Computed values

stepped Rh(211) with an adsorbed layer of atomic N, N at a coverage of 5.6 × 10¹⁸ atoms m⁻²; RPBE on rescaled rev-vdW-DF2 geometries (remark: the same calculation in rev-vdW-DF2 missed its lab check on pure metals; metastable, as a structure with two adatoms bonded lies lower); mean E_ads per N from NH3(g) with release of 3/2 H2(g), negative for exothermic adsorption 0.86 eV
initially adsorbate-free CoSi2(111) with an outermost Si-Co-Si trilayer, bearing 0.9 adsorbed S atoms per nm², reaction 1/2 S2(g) → S(surface), 1.10 nm² slab cell; RPBE//r²SCAN+rVV10 (remark: not checked against measurements); avg. reaction energy, zero to current coverage -1.48 eV
the gas-phase dissociative ionization e⁻ + SiCl2(NMe2) → SiCl2 + NMe2⁺ (rearranged) + 2 e⁻; PBE0-D3(BJ)//ωB97X-D3(BJ) (remark: not checked against measurements); minimum energy thermochemically required for the reaction at 0 K 8.21 eV
gallium zinc oxide (amorphous, 1 Ga per 2 Zn), O atom (bonded to 1 Ga and 3 Zn at 1.86 to 2.12 Å), sample 3, generated by quenching, no defect introduced; LAK on r²SCAN geometries (remark: such values missed their lab check; a learned potential made the glass); nuclear quadrupole coupling constant C_Q of ¹⁷O 2.73 MHz
hexagonal TaN (P-62m), Ti impurity, chemical potentials bounded by the elemental phases or spontaneous vacancy formation, competing compounds not considered; RPBE on r²SCAN geometries (remark: not checked against measurements; may not be converged with the cell's size; this route is in doubt); equilibrium Ea for interstitial diffusion from the ground-state site, Ta-rich 10.43 eV; equilibrium Ea for interstitial diffusion from the ground-state site, N-rich 12.40 eV
m-HfO2(001) on a-SiO2, O vacancy with 2 Al in place of 2 Hf beside it (charge -2; 1.3 Å into the monoclinic HfO2 from the interface; nearest its centre are Al at 1.2 Å, Al at 1.6 Å and O at 2.4 Å) in a stack; PBEsol on HSE06 geometries (remark: atoms' shifts narrowly missed their lab check; one small model of the interface; includes a wider rearrangement of the stack); defect-induced O 1s core-level binding energy shift (initial-state approximation, single atom at 2.4 Å from the defect centre, lower-valued of 2 groups there) -0.77 eV; defect-induced initial-state O 1s binding-energy shift for one atom 2.4 Å from the defect center (higher-valued of 2 site types at that distance) -0.70 eV; defect-induced initial-state O 1s CLS of a single atom at 2.5 Å from the centre of the defect -0.45 eV; defect-induced O 1s core-level binding energy shift (initial-state approximation, single atom at 2.6 Å from the defect centre, lower-valued of 2 groups there) -0.74 eV; defect-induced initial-state O 1s binding-energy shift for one atom 2.6 Å from the defect center (higher-valued of 2 site types at that distance) -0.43 eV; defect-induced initial-state O 1s CLS of a single atom at 2.8 Å from the centre of the defect -0.76 eV
formation of AlH(CH3)* and CH3* from AlH(CH3)2* on the Al-terminated (110) face of Al3Ta precoated with aluminum at 17.2 at./nm², slab cell with a surface area of 1.4 nm²; optB88-vdW//rev-vdW-DF2 (remark: this method puts whole depositions too far uphill; the surface itself rearranges); reaction energy relative to isolated adsorbed species, without coadsorbate interactions 0.21 eV
Ta-site Re in amorphous Ta40W35Si25, mean of the per-site values; PBEsol on r²SCAN geometries (remark: not checked against measurements; a learned potential made the glass; only 2 sites gave a value; sites were chosen for an easy hop of the host's atom); binding energy with an adjacent tantalum vacancy, positive when binding is favorable -0.22 eV; migration barrier into a neighboring Ta vacancy 1.22 eV; vacancy-hop activation energy relative to Ta self-diffusion (migration barrier difference minus binding energy) 0.56 eV
hydroxylated monoclinic HfO2(001), with 7.6 bridging OH per nm², band of the antisymmetric Hf-O stretch of OH bonded to three Hf (mixed with the antisymmetric Hf-O stretch of OH bonded to two Hf; one mode per cell) at the reacting site after the step O-H* + HfCl4 → O-HfCl3* + HCl, 1.1 nm² cell; r²SCAN+rVV10 (remark: not checked against measurements; the product may have lower forms; less sure, as it couples to atoms that were held); per-cell infrared absorption intensity for light polarized normal to the surface 8.7 km/mol
hexagonal MoC (P-6m2), vacancy-mediated migration of titanium, on the Mo sublattice, in a pair with one Mo vacancy; r2SCAN meta-GGA (remark: not checked against measurements; activation energies built on it missed their lab check); activation energy for migration within the (001) plane 3.01 eV; upper limit on the migration energy for diffusion in all three dimensions 3.34 eV; highest saddle-point energy for solute jumps, relative to the most stable solute–vacancy pair 1.74 eV
cubic AlAs (F-43m), under uniaxial tension along [210], all other stress components relaxed; GGA-PBEsol (remark: the same calculation in r2SCAN missed its lab check); ideal strength in tension (first peak of the true stress vs. strain curve) 13.6 GPa
Be segregated at the Σ5 (310)[001] symmetric tilt grain boundary in bcc Mo, most energetically favourable site, 1 impurity atom per 0.78 nm²; r2SCAN meta-GGA; nearest Mo neighbor distance of the Be solute 2.28 angstrom; Voronoi volume of the Be solute 11.2 Å^3
bare Ag(111) following sulfur adsorption, 3.5 × 10¹⁴ cm⁻² S added, reaction S(g) → S(surface), 0.86 nm² slab cell; rev-vdW-DF2//r²SCAN+rVV10 (remark: r2SCAN+rVV10 missed its lab check); avg. reaction energy, zero to current coverage -3.69 eV
zinc-blende GaP, As_P–Va_P complex, at the energy minimum of the migration path; GGA-PBEsol (remark: not checked against measurements); lowest eigenvalue of the elastic dipole tensor in charge state +1, with the Fermi level at the VBM (positive for lattice expansion) -6.9 eV; middle eigenvalue of the elastic dipole tensor, charge state +1, EF at the valence band maximum (positive for lattice expansion) -0.2 eV; P_max(q = +1, EF = E_VBM), largest eigenvalue of the elastic dipole tensor (positive = expansion) 1.3 eV
reaction Si3H8* + F* → SiH3SiH2SiH2* + HF* on Si-terminated tetragonal WSi2(112) precovered with 14.5 F per nm², slab cell with a surface area of 1.24 nm²; optB88-vdW//rev-vdW-DF2 (remark: the same calculation in rev-vdW-DF2 missed its lab check on clean surfaces' barriers; the surface itself rearranges; the layer rearranges into a lower form than its reference; the layer has a lower arrangement that the search missed; may include a further rebuilding of the surface); reaction barrier referenced to the separately adsorbed reactants 1.94 eV
ZB GaAs, Mg_Ga–N_As complex, charge state -1, C_3v symmetry; HSE06 at r²SCAN's lattice; ⟨d(N–Ga)⟩ (defect N, 3 neighbors, 64-site cell, 1 k-point) 2.020 angstrom; length of the Mg–N bond at the defect center in a supercell of 64 lattice sites with single-k-point sampling 2.123 angstrom
α-cristobalite SiO2(101) with 4.9 single silanols per nm², band of the O-H stretch of OH bonded to Si (the higher in wavenumber of 2 such; one mode per cell) at the reacting site before the step La-O-H* + HfCl4 → La-O-HfCl3* + HCl (earlier: LaCp3 binds at O-H and loses Cp as CpH, then H2O replaces the grafted group's Cp with OH, releasing CpH (twice)), 1.6 nm² cell; GGA-PBEsol (remark: other bonds also changed, which the equation doesn't show); d_avg of the bonds involved in the stretching mode 0.971 angstrom
P on In's site near the interface of Al2O3 on In-terminated InP(001), 0.9 Å into the InP from interface 1, the upper cation-terminated (001) face of InP against Al2O3, at a site bonded to 2 O + 2 P; HSE06 hybrid DFT (remark: one site in one model); total spin moment in charge state -2 0.00 Bohr magnetons; P–O bond length, the shortest bond of the P atom, in charge state -2 1.566 angstrom; Q(P) from IAO analysis, charge state -2 1.04 e
indium gallium oxide (amorphous, 2 In per 1 Ga), Ga atom (bonded to 4 O at 1.84 to 1.88 Å), sample 7, generated by quenching, no defect introduced; r²SCAN with semicore states (remark: such values missed their lab check; a learned potential made the glass); ⁷¹Ga quadrupolar coupling constant C_Q 32.3 MHz
Si dangling bond (backed by two Si and one O) with added CH3 near the interface of HfO2/SiO2 on Si(001), 0.5 Å from the bottom SiO2/Si(001) interface (interface 4), on the Si side; r2SCAN meta-GGA (remark: one site in one model; the site was built around H, so may be tight; a lower structure may be missing; its depth differs with its charge; not checked against measurements); passivation reaction energy (negative if exothermic) exchanging atoms with graphite and H2 molecules (Fermi level at mid-gap of Si) -2.31 eV; ΔE_pass (from CH4, 1/2 H2 released, EF at Si midgap, negative if exothermic) -1.07 eV
one Si atom on free-standing graphene with a V6 pore whose 6 edge carbons are each capped by one F; r²SCAN+rVV10 (remark: r2SCAN+rVV10 missed the one such barrier measured); E(TS) − E(sheet) − E(free atom) for passage through the sheet -0.94 eV; ΔETS (permeation, pristine-sheet adatom reference) -0.38 eV
gallium zinc oxide (amorphous, 1 Ga per 1 Zn), O atom (bonded to 1 Ga and 3 Zn; 3.48 Å from the defect) at interstitial H (charge -1; as H on metal; nearest metals Zn at 1.7 Å, Zn at 1.7 Å, Zn at 2.8 Å, Zn at 3.1 Å and Ga at 3.2 Å); LAK on r²SCAN geometries (remark: such values missed their lab check; a learned potential made the glass; usually not the lowest form at this charge); nuclear quadrupole coupling constant C_Q of ¹⁷O 2.43 MHz
[Zr(OH)4(H2O)2](aq) + C4H6O5 ⇌ [Zr(C4H4O5)(OH)2(H2O)2](aq) + 2 H2O, ligand, in any protonation state: L-malate; PBE0-D3(BJ)/SMD//B3LYP-D4 with 12 explicit outer waters (remark: not checked against measurements, and ωB97M-V/SMD's mean absolute error on binding constants is 2.5 log units); logarithm of the equilibrium constant (log_10 K) at 25 °C 8.3
P42/nmc-phase ZrO2 whose cation sites are 12.5% Gd and whose O sites are 3.12% vacant, the vacancies compensating the dopant, +2% biaxial strain relative to the polar phase's (111) plane, lowest-energy orientation for this phase, one Zr28Gd4O62 SQS cell; r2SCAN meta-GGA (remark: the same calculation in r2SCAN+rVV10 missed its lab check; the polar phase is strongly distorted; a more distorted form of the stress-free polar phase is lower; the tetragonal cell is distorted, and is tetragonal only on average); ΔE vs. polar Pca21 film -41.0 meV per formula unit
Ge (Fd-3m) substitutionally doped with 1.4×10²¹ cm⁻³ V (3.12 at.%), periodically repeated neutral impurity with -43m point symmetry, at the pure host's r2SCAN lattice constants; r2SCAN meta-GGA (remark: not checked against measurements); avg. NN bond length at the V atom 2.469 angstrom; V offset from the regular lattice position 0.00 angstrom; supercell magnetic moment per dopant atom 2.11 Bohr magnetons; mean radius R1 of the replaced atom's first coordination shell in the dopant-free host 2.458 angstrom
amorphous indium gallium zinc oxide with an atomic ratio of In:Ga:Zn = 4:1:1, O atom (bonded to 2 In and 1 Ga at 1.85 to 2.13 Å), sample 7, generated by quenching, no defect introduced; r²SCAN with semicore states (remark: such values missed their lab check; a learned potential made the glass); nuclear quadrupole coupling constant C_Q of ¹⁷O 5.11 MHz
vanadium segregated at the Mo(001)∥TiN(001) coincidence interface, substituting on the most open Mo site, one solute atom per 0.79 nm², matched at 8:9 surface cells, rotated by 45°, TiN strained by -0.7% and -0.7%; r2SCAN meta-GGA (remark: not checked against measurements; an idealized interface, with no sites tried inside the TiN); E_seg vs. substitutional solute in bulk Mo (E_seg < 0: segregation favored) 0.36 eV
Al(N(CH3)2)2Cl* → Al(N(CH3)2)2* + Cl* on the Al/Cu-terminated η2-CuAl(001) surface (axis setting b < c < a); RPBE//rev-vdW-DF2; activation energy from the adsorbed reactant 0.90 eV; transition-state energy relative to the gas-phase reactant -0.71 eV
CNH adsorbed on Al-terminated NiAl(100); rev-vdW-DF2; shortest adsorbate-to-substrate C–Al bond distance 1.96 angstrom; shortest adsorbate-to-substrate C–Ni bond distance 2.19 angstrom; shortest adsorbate-to-substrate N–Al bond distance 1.96 angstrom; C-N bond length of the adsorbed species 1.49 angstrom; N-H bond length of the adsorbed species 1.02 angstrom
clean Ir(111) surface, band of the in-plane vibration of H bonded to three Ir (the highest in wavenumber of 3 such; 2 modes per cell) at the reacting site after the step SiH3* → SiH2* + H* (earlier: SiH4 dissociates at its bond to H), 1.0 nm² per periodic cell; r²SCAN+rVV10 (remark: such values missed their lab check in r2SCAN+rVV10; one H had left the Si atom beforehand, which the equation doesn't show; the product may have lower forms); harmonic vibrational frequency (intensity-weighted average) 634 cm-1; harmonic wavenumber with deuterium substituted for hydrogen 449 cm-1
orthorhombic TiSi2 (Fddd), freestanding 0.43-nm-diameter nanowire oriented along the [001] direction, a < b < c setting, 9 atoms per wire unit cell, composition Ti3Si6; RPBE on rescaled r²SCAN geometries (remark: partly reconstructed from the ideal cut); largest atomic moment, m_max 0.72 Bohr magnetons; lowest signed atom-resolved magnetic moment (positive along the largest moment) -0.02 Bohr magnetons; Σμ_i over all atoms in the 9-atom cell 1.48 Bohr magnetons
Al(CH3)2/Al3Sc(111) (Al/Sc termination, acac precoverage 2.5 × 10¹⁴ cm⁻²), 2.03 nm² cell, acac: acetylacetonate; r²SCAN+rVV10//rev-vdW-DF2 (remark: the same calculation in rev-vdW-DF2 missed its lab check on clean surfaces); E_form (ref. Al(s), CH4(g), H2(g)) 0.23 eV